First-principles data

formula; space group; system; functional; remark; result
TiSi₂(131) (C54 structure) with mixed Si/Ti termination and subsurface interstitial F; -; axes a < b < c, the most weakly bound atom of an adsorbed layer of 5.4 F atoms/nm² (4 per cell), with the others left on the surface, most stable site up to 2.15 Å deep; r2SCAN+rVV10 on rescaled rev-vdW-DF2 geometries; the same calculation in rev-vdW-DF2 missed its lab check on pure metals; energy with respect to surface-adsorbed F 2.42 eV
bare Ir(111); -; W atom (bonded to 5 Cl, and to 3 Ir of the surface) of intact adsorbed WCl5, coverage 0.98 per nm²; r2SCAN ΔSCF on r2SCAN+rVV10 geometries; "its lab check passed, but had no case like this; its calibration, in a metal, may not carry over; about the mean of a spin-split line; less sure for a transition metal in a compound"; W 4f7/2 binding energy (referenced to the Fermi level, calibrated to one measured line) 32.44 eV
shorted capacitor of polar (Pca21) Hf0.5Zr0.5O2 (001) on Ti-ended TiN(111) and under Al(111); -; 8 cation planes thick, ordered alloy, rock-salt TiN and fcc Al strained to fit the film, abrupt single-domain model, polarization counted from cubic fluorite, polarized away from the top interface, at the interface that the polarization points toward; r2SCAN+rVV10; "not checked against measurements; the top electrode is strained by up to 6.9%; an electrode reconstructed; the film became distorted at an interface; the film reconstructed here"; "areal density of O(film)–Ti(electrode) contacts 22.7 per nm²; d_min(O_film–Ti_electrode) 2.09 Å; average contact length d_avg from oxygen in the film to titanium in the electrode 2.18 Å; areal density of Hf(film)–Ti(electrode) contacts 12.6 per nm²; d_min(Hf_film–Ti_electrode) 2.87 Å; average contact length d_avg from hafnium in the film to titanium in the electrode 3.27 Å"
monoclinic HfO₂; P2₁/c; Hᵢ–W_Hf complex, N↑ − N↓ equivalent to 2 μB at q = -1 and 1 μB at q = -2, higher-lying local minimum at q = -2; DD-r2SCAN; such values missed their lab check; vertical optical transition energy for electron ionization at q = -2 1.74 eV
amorphous In-Ga-Zn oxide (In:Ga:Zn = 5:1:6); -; O atom (bonded to 1 In and 3 Zn at 1.92 to 2.18 Å), defect-free, quenched sample 6; LAK on r2SCAN geometries; "such values missed their lab check; a learned potential made the glass"; C_Q(¹⁷O) -1.58 MHz
erbium-doped Hf₀.₅Zr₀.₅O₂ in the polar Pca2_1 phase, Er on 6.25% of cation sites with compensating V_O on 1.56% of O sites; -; epitaxial constraint: polar phase (001), biaxial strain 0%, orientation of lowest energy for this phase, 1 SQS, Hf₁₅Zr₁₅Er₂O₆₃; r2SCAN+rVV10; -; "effective coordination number of O 3.4; average bond length of O 2.140 Å"
bulk ZnSe (F-43m) in which N substitutes for 6.25% of the Se (N_N = 1.4×10²¹ cm⁻³); -; neutral dopants in a periodic supercell, undoped r2SCAN lattice parameters, without SOC; r2SCAN; the same calculation in HSE06 missed its lab check; "BM shift (undoped host, RBA, same hole density p) 0.428 eV; optical effective mass of the undoped host at the same hole concentration in the rigid-band approximation 0.717 mₑ; bare plasma energy for the same number of holes in the rigid bands of the undoped host 1.63 eV"
cubic Y2O3; Ia-3; Si on Y's site next to Zr on Y's site, charge -1, C1 symmetry, atom: the defect's Si, with 2 O as neighbours; r2SCAN; -; "ω_E (stiffest axis, all other atoms clamped) 489 cm-1; Einstein wavenumber along the intermediate principal axis (all other atoms fixed) 417 cm-1; Einstein-oscillator wavenumber ν̃_E for one atom vibrating along its axis of smallest force constant in an otherwise rigid lattice 214 cm-1"
WBr* → W* + Br* elementary step on the (112) facet of tetragonal WSi₂ (Si termination, 14.5 Si/nm² precoverage); -; in-plane cell area 1.24 nm²; harmonic transition-state theory on optB88-vdW//rev-vdW-DF2; "the same calculation in rev-vdW-DF2 missed its lab check on clean surfaces' barriers; the surface itself rearranges; the layer rearranges into a lower form than its reference; the barrier may be too high, as the path starts above the reactants' lowest state; the search may have missed a lower arrangement of the layer"; "log10 of the forward rate constant in s⁻¹ at 200 °C 2.3; log10 of the forward rate constant in s⁻¹ at 300 °C 4.0; log10 of the forward rate constant in s⁻¹ at 400 °C 5.2"
reaction Rh(cyclo[CH2CHCHCHCHCH])(EtCp)* → Rh(EtCp)* + cyclo[CH2CHCHCHCHCH]* on Rh(100); -; -; RPBE//rev-vdW-DF2; "an adsorbate's ring lies on the surface, and has nearly left its metal; the barrier may be far too high, as the path may not begin at the reactant's lowest pose"; forward barrier E_a,fwd, referenced to the adsorbed reactant 0.77 eV
non-crystalline In-Zn oxide of metal composition In:Zn = 2:1; -; "O atom (bonded to 3 In and 1 Zn; 3.73 Å from the defect) at an O vacancy holding one H (charge +1; as H on metal; the missing O was bonded to 4 In; nearest metals In at 1.9 Å, In at 2.4 Å, In at 2.4 Å, In at 2.8 Å and Zn at 3.5 Å)"; LAK on r2SCAN geometries; "such values missed their lab check; a learned potential made the glass"; C_Q(¹⁷O) -1.86 MHz
In-Ga-Zn oxide (amorphous, 2:1:2 metal atomic ratio); -; Zn atom (bonded to 4 O at 1.95 to 2.05 Å), defect-free quenched configuration #7; r2SCAN with semicore states; "such values missed their lab check; a learned potential made the glass"; electric quadrupole interaction constant C_Q(⁶⁷Zn) 8.2 MHz
gaseous TaOCl; -; name: chlorooxotantalum; PBE0-D3(BJ)//ωB97X-D3(BJ); "not checked against measurements; a ground state's spin is unsure; lacks the spin-orbit correction; lacks much of the ion's spin-orbit lowering"; electron affinity (adiabatic) 1.65 eV
clean Mo(110); -; "band of the symmetric Mo-N stretch of N bonded to two C and two Mo (mixed with the motion of the slab's own bonds; one mode per cell) at the reacting site after the step SiMe3(NMe2) → SiMe3* + NMe2*, in-plane cell area of 1.1 nm²"; rev-vdW-DF2; "such values missed their lab check in r2SCAN+rVV10; the product may have lower forms"; wave number (harmonic) 307 cm-1
Si₀.₅Ge₀.₅(100) with every dimer's Si capped by OH and its Ge by H, the OH groups on alternate sides of the row; -; "band of the rock of CH3 bonded to N (the 3rd highest in wavenumber of 3 such; 6 modes per cell) at the reacting site after the step O-H* + Hf(NMe2)4 → O-Hf(NMe2)3* + HNMe2, in-plane cell area of 1.2 nm²"; r2SCAN+rVV10; "one random arrangement of the alloy; the product may have lower forms"; "lowest harmonic frequency in the band 1075 cm-1; harmonic wavenumber of the highest mode in the band 1098 cm-1"
pre-reaction complex of the gas-phase protolysis MoOF₄ + H₂O₂ → MoO(OOH)F₃ + HF; -; 2S+1 = 1; ωB97M-V//ωB97X-D3(BJ); not checked against measurements; ΔH_298 with respect to the isolated reactants -60.4 kJ/mol